| compound | symmetry | system | functional | remark | result |
|---|---|---|---|---|---|
| Zn2Rh2Sr | Fmmm, no. 69 | In replacing Zn (5-fold site), on 1 of 12 sublattice sites | HSE06 | - | density of states within about 0.4 eV of the Fermi energy 0.332 states/eV per atom |
| TiCo2Al2 | I4/mmm | - | WC | doubtful: the average over energy may be far from the value at the Fermi level itself, and can even change the other way | density of states within about 0.4 eV of the Fermi energy 0.929 states/eV per atom; degree of spin polarisation around E_F -29.00 % |